Compound	Space group	Theory	Remark	Result	experiment
indium antimonate	Cmmm, orthorhombic	r2SCAN	-	number of 5s electrons per indium atom in filled states 0.5; centre of gravity of the occupied In 5s states with respect to the top of the valence band -5.09 eV; number of 5p electrons per indium atom in filled states 0.7; centre of gravity of the occupied In 5p states with respect to the top of the valence band -3.41 eV; number of 5s electrons per antimony atom in filled states 0.7; centre of gravity of the occupied Sb 5s states with respect to the top of the valence band -8.13 eV	-
PtRuCrMo	Pmmm, orthorhombic	r2SCAN	-	perceptual lightness L* 85; a* 0.00; CIELAB b* 1; CIE 1976 a,b chroma 1	-
PtCaSrBa2	P4/mmm, tetragonal	r2SCAN	-	average QTAIM charge of Ba 0.89 e; average QTAIM charge of Sr -0.33 e; average QTAIM charge of Ca 0.72 e; average QTAIM charge of Pt -2.16 e	-
C10H8Br2Cl2N2Pt	P-1, triclinic	r2SCAN+rVV10	-	cell volume per atom 12.8 Å^3/atom	-
SnNiSr	P4/nmm, tetragonal	r2SCAN	-	DOS at EF 0.83 per eV per atom	-
AuPt2Sc5	Pbam, orthorhombic	r2SCAN	-	plasma energy 2.16 eV; RMS Fermi velocity 1.83 ×10⁵ m/s; ρλ 22.6 ×10⁻¹⁶ Ω m²; smallest principal plasma frequency 1.76 eV; maximum plasma energy ħω_p 2.46 eV; electrical resistivity times electron mean free path (ρ·λ) for transport along the best axis 19.2 ×10⁻¹⁶ Ω m²	-
UPaKO6	Imma, orthorhombic	r2SCAN	-	main component Vzz of the EFG tensor at U 7.36 ×10²¹ V/m²; uranium electric field gradient (EFG) asymmetry parameter 0.83	-
MgNiCo3O8	R-3m	r2SCAN+U	-	mh* (ab plane) 4.6 m₀; hole mass parallel to the c-axis 1.7 m₀	-
ScNi6B4	I-42m	r2SCAN	-	absolute value of eQV_zz/h at the boron nucleus 0.573 MHz; highest nuclear quadrupole resonance frequency of boron 0.288 MHz	-
Mg3La4	I4/mmm, tetragonal	r2SCAN	-	perceptual lightness L* 87; a* 0.00; CIELAB b* 1; CIE 1976 a,b chroma 1	-
Pd3VTe4	R3m	r2SCAN+rVV10	-	ρλ product along the least favorable axis 49.9 ×10⁻¹⁶ Ω m²	-
SnPd6La2B	R-3m, rhombohedral	r2SCAN	-	minimum palladium–boron bond distance d_min 2.08 Å; minimum palladium–tin bond distance d_min 2.70 Å; minimum lanthanum–palladium bond distance d_min 3.02 Å	-
Y5Ni2In4	Pbam	r2SCAN	metallic, and in good metals electrons carry most of the heat	Pugh ratio (K/G) 1.81; speed of longitudinal sound waves 4.33 km s⁻¹; transverse sound velocity 2.44 km s⁻¹; vm 2.72 km s⁻¹; characteristic Debye temperature Θ 283 K; glass limit of κ_lat 0.63 W/m·K	-
C15H7N3S2	P21/m	r2SCAN+rVV10	-	number of 3p electrons per sulfur atom in filled states 3.6; centre of gravity of the occupied S 3p states with respect to the top of the valence band -4.41 eV	-
Sc2Cu4Zn5	Fmmm	r2SCAN	-	ε2^inter(0.5 eV) 118; ε2^inter(0.75 eV) 66; ε2^inter(1 eV) 42; ε2^inter(1.25 eV) 35; ε2^inter(1.5 eV) 36; ε2^inter(2 eV) 18	-
La4Sb3N2	C2/m, monoclinic	r2SCAN+rVV10	-	average Bader volume per La atom 24.6 Å3; average Bader volume per Sb atom 44.6 Å3; average Bader volume per N atom 16.5 Å3	-
MnFe3P4O16	Pc, monoclinic	r2SCAN+U	-	hole effective mass at 3 degrees from the crystallographic a direction 6.8 m₀; hole effective mass at 3° from the normal to the ab plane 29 m₀	-
pharmacolite (CaHAsO4·2H2O)	-	r2SCAN+rVV10 shifted to the HSE06 gap	-	refractive index in the long-wavelength limit 1.61; optical dielectric constant 2.60; RI at 589 nm 1.63; static electronic birefringence 0.022; double refraction for 589 nm light 0.023; V-number 64	refractive index = 1.589 (pharmacolite, monoclinic, at 589 nm)
sodium tetrathioantimonate	I-43m, cubic	r2SCAN	-	calculated bandgap energy 2.43 eV	-
NbPt6In	P4/mmm	r2SCAN	-	real permittivity ε′ at 633 nm 14; imaginary permittivity ε″ at 633 nm 37	-
MoVCaO6	Cc, monoclinic	r2SCAN+U	-	linear pressure coefficient of Eg -10.9 meV/GPa; calculated change in band gap per unit volumetric strain 1.06 eV; calculated logarithmic volume derivative of the minimum direct bandgap 0.76 eV; logarithmic volume derivative of the magnetic moment 0.19; bulk modulus 97.1 GPa	-
Sn2AuBa	C2/c, monoclinic	r2SCAN	-	minimum gold–tin bond distance d_min 2.75 Å; minimum barium–gold bond distance d_min 3.45 Å	-
CaSr2Si2	P4/mbm, tetragonal	r2SCAN	-	total magnetic moment per atom 0.06 μB/atom	-
FrSeH	I4/m, tetragonal	r2SCAN+rVV10	-	minimum hydrogen–selenium bond distance d_min 1.48 Å; minimum francium–selenium bond distance d_min 3.80 Å	-